{"compound": "CoNi2Zn (10-10) surface", "space_group": "R-3m, no. 166", "system": "5.8 Å thin film", "method": "r²SCAN+rVV10", "density of states N(E) averaged over approximately EF ± 0.2 eV [states/eV per atom]": 0.930, "near-EF spin polarization [%]": -61.39, "maximum site-projected spin moment [μB]": 2.091}
{"compound": "AgNiSe3", "system": "slab cut parallel to the (010) plane, thickness ≈ 12 Å, indices referred to the ordered cell, Te substituted for the outermost Se", "method": "r²SCAN", "density of states N(E) averaged over approximately EF ± 0.2 eV [states/eV per atom]": 0.695}
{"compound": "AgAl2Ti", "space_group": "I-4m2, no. 119", "method": "r²SCAN+SOC", "density of states N(E) averaged over approximately EF ± 0.2 eV [states/eV per atom]": 0.731, "mean Fermi velocity ⟨vF⟩ [10⁵ m/s]": 4.078}
{"compound": "In2B2As3Sb", "space_group": "Cm", "system": "(010) surface, 5.6 Å film", "method": "EV93", "density of states N(E) averaged over approximately EF ± 0.2 eV [states/eV per atom]": 0.225}
{"compound": "TaNb4Mo5", "space_group": "P4/mmm", "system": "(110) surface, 4.5 Å film", "method": "HSE", "density of states N(E) averaged over approximately EF ± 0.2 eV [states/eV per atom]": 0.910}
{"compound": "La3RhPt2Sn3", "space_group": "P-62m", "method": "MS-PBEl", "density of states N(E) averaged over approximately EF ± 0.2 eV [states/eV per atom]": 0.357}
{"compound": "Co2La2Mg", "space_group": "P4/mbm, no. 127", "method": "HSEsol+SOC", "density of states N(E) averaged over approximately EF ± 0.2 eV [states/eV per atom]": 0.670}
{"compound": "neodymium monotelluride", "system": "slab cut parallel to the (001) plane, roughly 10 Å in thickness, outermost Nd sites occupied by Y", "method": "PBEsol+SOC", "density of states N(E) averaged over approximately EF ± 0.2 eV [states/eV per atom]": 1.617, "maximum site-projected spin moment [μB]": 3.217, "largest orbital moment magnitude on any atom [μB]": 2.592}
{"compound": "NiRh4", "space_group": "I4/mmm, no. 139", "method": "r²SCAN+rVV10", "density of states N(E) averaged over approximately EF ± 0.2 eV [states/eV per atom]": 1.363}
{"compound": "Al5Cu4Ni (101) surface", "space_group": "P4/mmm, no. 123", "system": "11.6 Å thin film", "method": "DFT-LDA", "density of states N(E) averaged over approximately EF ± 0.2 eV [states/eV per atom]": 0.307}
{"compound": "Mo10Ta (100) surface", "space_group": "C2/m, no. 12", "system": "5.6 Å thin film", "method": "HSE", "density of states N(E) averaged over approximately EF ± 0.2 eV [states/eV per atom]": 0.822}
{"compound": "S8VZr3", "space_group": "R-3m, no. 166", "system": "2D sheet, 1-layer-thick film", "method": "PBEsol+SOC", "density of states N(E) averaged over approximately EF ± 0.2 eV [states/eV per atom]": 0.397, "maximum site-projected spin moment [μB]": 1.010, "largest orbital moment magnitude on any atom [μB]": 0.027}